DFT results

1. NaLiMgS₂ in P3m1: DFT-PBEsol static dielectric constant ε0 8.1
2. ordered MgSi₀.₅Ge₀.₅P₂ in I4̄: DFT-PBEsol (remark: doubtful) static dielectric constant ε0 11.8
3. Sc₂AsPSe₈ in C2: r2SCAN+D3(BJ) (remark: doubtful) static dielectric constant ε0 25.0
4. ordered K₂Si₀.₅Ge₀.₅P₂ in I222, +1% uniaxial strain along [001]: DFT-PBEsol static dielectric constant ε0 10.7
5. Mg₂CdZn₃S₆ in P3m1: DFT-PBEsol static dielectric constant ε0 8.4
6. Sr₆Te₂S₃Se in C2: DFT-r2SCAN static dielectric constant ε0 12.0
7. ordered Sn₀.₅Si₀.₅HfO₄ in Immm: DFT-PBEsol static dielectric constant ε0 19.9
8. Cu₃TaS₂Te₂ in Cmm2, at 6 GPa: DFT-PBEsol (remark: doubtful) static dielectric constant ε0 10.4
9. LiThNTe in R3̄m: DFT-r2SCAN static dielectric constant ε0 16.7
10. moganite (silica), +3% biaxial strain in the (100) plane: DFT-r2SCAN static dielectric constant ε0 4.2; vs experiment: unstrained SiO2 (amorphous): static permittivity = 3.78 (298 K)
11. NaLiCuPS4 in I-4, -1.6% biaxial strain in the (001) plane: DFT-PBEsol static dielectric constant ε0 8.5
12. CaCdNH in P6₃mc: PBEsol+D3(BJ)-ATM static dielectric constant ε0 11.9